Calculated properties

Crystal & Space group & Case & Functional & Calculated width of the largest electronic gap close to EF [eV] & Calculated HOMO-LUMO gap [eV] \\
\hline
RaGa2SiSe6 & P1 & neutral Se vacancy (site 3 of 6), 30-atom cell & HSE06 & 2.871 & 2.871 \\
K2ScBiTe4 & P2/m & - & r²SCAN+rVV10 & 1.752 & 1.752 \\
Pb2CdS2Se & #1 & - & HSE06 & 1.516 & 1.516 \\
In2Sb4Se4Te5 & - & germanium at the antimony position (Ge_Sb) (site 3 of 4) in a sheet, with 25% germanium & r²SCAN+SOC & 0.433 & 0.000 \\